Computed values

Task: estimate the DFT-LDA result for ordered HfSe1.5S0.5 in Cm, monoclinic (remark: doubtful: the gap is so narrow that the bands may be inverted).
Answer: mean electron mass 0.40 electron masses

Q: What does DFT (PBEsol) give for ordered Ga0.2Al0.8As in I-4, tetragonal (remark: doubtful)?
A: The mean electron mass is 0.32 electron masses.

Q: What does rev-vdW-DF2 give for a 2D sheet of ScGe2SbSe5 in P3m1, trigonal (layer number N = 1)?
A: The mean electron mass is 0.38 electron masses.

Q: What does vdW-DF-cx give for BiNbLi2O6 in R-3, rhombohedral?
A: The mean electron mass is 0.75 electron masses.

Q: What does DFT (PBE) give for ordered In0.75Al0.25P in Amm2, orthorhombic?
A: The mean electron mass is 0.10 electron masses.

Task: estimate the LAK result for Ti2GeO6 in C2, monoclinic (remark: doubtful).
Answer: mean electron mass 1.56 electron masses

Q: What does DFT-LDA give for Mg4AsBr4Cl in P-6, hexagonal?
A: The mean electron mass is 0.25 electron masses.

Task: estimate the r2SCAN meta-GGA result for Al2Sc2InYN6 in C2, monoclinic (remark: doubtful).
Answer: mean electron mass 0.52 electron masses

Task: estimate the DFT (PBEsol) result for Mg3Cd5Hg2S2Se8 in Pm.
Answer: mean electron mass 0.06 electron masses

Task: estimate the DFT (PBE) result for Al5GaPSb3As2 in Pm, monoclinic.
Answer: mean electron mass 0.09 electron masses

Task: estimate the GLLB-SC result for ZnSiCS in R3m, rhombohedral.
Answer: mean electron mass 0.34 electron masses

Task: estimate the DFT (PBE) result for a 2D sheet of MoWS2Se2 in Pm, monoclinic (2 layers thick) (remark: doubtful).
Answer: mean electron mass 0.55 electron masses

Q: What does DFT (PBEsol) give for In3Al2As4Sb in P1 (remark: doubtful: the gap is so narrow that the bands may be inverted)?
A: The mean electron mass is 0.03 electron masses.

Q: What does RPBE give for YScAl2O6 in R32?
A: The mean electron mass is 2.66 electron masses.

Task: estimate the DFT-LDA result for Zn4Si3GeN8 in P1, triclinic.
Answer: mean electron mass 0.30 electron masses

Task: estimate the PBE+U result for Ti2N2O in Cmc21.
Answer: mean electron mass 0.94 electron masses

Q: What does vdW-DF2 give for a 2D sheet of β-gallium(II) sulfide (3 layers thick)?
A: The mean electron mass is 0.18 electron masses.

Task: estimate the DFT (PBEsol) result for SnCs2I3Cl3 in Fmm2, orthorhombic.
Answer: mean electron mass 0.41 electron masses

Task: estimate the DFT (PBE) result for YGaAl2O6 in R32.
Answer: mean electron mass 0.36 electron masses

Task: estimate the DFT (PBEsol) result for SnBaO2 in P21/c, monoclinic.
Answer: mean electron mass 0.66 electron masses

Q: What does r2SCAN meta-GGA give for K5RbF6 in C2/m, monoclinic?
A: The mean electron mass is 0.53 electron masses.

Q: What does rev-vdW-DF2 give for TiSiO4 in Pmc21 (remark: doubtful)?
A: The mean electron mass is 2.46 electron masses.

Task: estimate the DFT (PBE) result for TiHfSr2O6 in I4/m, tetragonal (remark: doubtful).
Answer: mean electron mass 0.77 electron masses

Task: estimate the DFT (PBE) result for Tl9Sb2AsS9 in P3m1, trigonal.
Answer: mean electron mass 0.56 electron masses

Task: estimate the DFT (PBEsol) result for Cs2SnBr2I4 in Imm2 (remark: doubtful: the gap is so narrow that the bands may be inverted).
Answer: mean electron mass 0.18 electron masses

Task: estimate the r2SCAN+D3(BJ) result for a sheet of AgBiOCl2 in Cmcm (1 layer).
Answer: mean electron mass 0.47 electron masses

Q: What does DFT (PBEsol) give for BaSrZrTiO6 in F-43m?
A: The mean electron mass is 0.58 electron masses.

Task: estimate the DFT-LDA result for Ga3AlSeS3 in P3m1, trigonal (remark: doubtful).
Answer: mean electron mass 0.18 electron masses

Task: estimate the revPBE result for ordered Ba0.5Sr0.5F2 in R-3m, rhombohedral.
Answer: mean electron mass 0.51 electron masses

Task: estimate the PBE+D3(BJ) result for 3R-MoS2 in R3m.
Answer: mean electron mass 0.62 electron masses
Measurements on MoS2 (P63/mmc) find an electron mass of 0.85 m_e (approximate, electron-doped surface layer, density of order 1e13 cm-2, ARPES).

Q: What does WC give for Pd3K2Te4 in Fddd, orthorhombic?
A: The mean electron mass is 0.45 electron masses.

Task: estimate the DFT-LDA result for Al4YN5 in Immm, orthorhombic.
Answer: mean electron mass 0.44 electron masses